| Formula | Symmetry | Theory | Formation energy [eV per atom] |
|---|---|---|---|
| monoclinic As₃Cd₂Ge₂P | No. 5 | DFT (r2SCAN) | -0.15 |
| tetragonal Al₃Li₄Pd | No. 115 | DFT (r2SCAN) | -0.38 |
| tetragonal Be₃Co₄Ta | No. 123 | DFT (r2SCAN) | -0.20 |
| tetragonal LiMgRbS₂ | No. 119 | DFT (r2SCAN) | -1.58 |
| cubic TiW₇ | No. 229 | DFT (r2SCAN) | -0.06 |
| NaV2O5 | Pmmn | DFT (r2SCAN) | -2.57 |
| orthorhombic Er₃Fe₂Si₃ | No. 63 | DFT (PBEsol) | -0.75 |
| hexagonal AsBCa₃O₃ | No. 194 | r2SCAN+rVV10 | -2.66 |
| 2H-niobium diselenide | - | r2SCAN+rVV10 | -1.01 |
| Cu3Mo2O9 | Pnma | r2SCAN+U+rVV10 | -1.42 |
| Tl3PmS3 | P21/m | r2SCAN+rVV10 | -1.15 |
| anti-K2NiF4-type Ca₄OSb₂ | - | DFT (r2SCAN) | -1.86 |
| orthorhombic Sc₇Tl₃ | No. 71 | DFT (r2SCAN) | -0.33 |
| tetragonal AsLiZr | No. 129 | DFT (r2SCAN) | -1.01 |
| CsCl-type TiZn | - | DFT (r2SCAN) | -0.23 |
| cubic VZr | No. 227 | DFT (r2SCAN) | 0.06 |
| CoMnN2 | R-3m | DFT (r2SCAN) | -0.15 |
| tetragonal CrO₄Pt | No. 109 | DFT (r2SCAN) | -1.41 |
| tetragonal CuGa₂LaPd | No. 129 | DFT (r2SCAN) | -0.67 |
| triclinic F₆PbV | No. 2 | DFT (r2SCAN) | -2.93 |
| monoclinic B₃FeRh₆ | No. 8 | DFT (r2SCAN) | -0.29 |
| triclinic MgMo₃S₄ | No. 1 | DFT (r2SCAN) | -0.98 |
| tetragonal Ba₃O₆Ti₂ | No. 139 | DFT (r2SCAN) | -3.09 |
| Zn3BeTe4 | I-42m | DFT (r2SCAN) | -0.54 |
| orthorhombic AsAu₃Te₄ | No. 31 | r2SCAN+rVV10 | 0.10 |
| monoclinic CoNbO₄ | No. 12 | BEEF-vdW | -1.93 |
| tetragonal Co₄GaSi₃Sr₂ | No. 99 | DFT (PBEsol) | -0.50 |
| trigonal Be₂CaP₂ | No. 164 | LAK | -0.81 |
| Na3CoF6 | P21/c | r2SCAN+rVV10 | -2.77 |
| orthorhombic CSc₃Zn | No. 74 | DFT (r2SCAN) | -0.53 |
| double perovskite barium manganese tungstate | No. 225 | hybrid DFT (HSE06) | -2.62 |
| tetragonal LaNiSn₃ | No. 107 | r2SCAN+rVV10 | -0.56 |